Calculated properties

PBEsol predicts that a neutral Sc vacancy in Sc2C3N6 [C2/m] (33-atom cell) has a total spin magnetic moment of the cell of 2.946 Bohr magnetons and a largest local magnetic moment (spin contribution) of 0.163 Bohr magnetons.

PBEsol predicts that neutral antisite molybdenum on the germanium sublattice (Mo(Ge)) (next to 2 Ge and 8 Nb) in Nb₄MoGe₃ [C2/c, #15] (supercell size: 32 atoms) has a DOS within ~0.4 eV of EF of 0.575 states/eV per atom.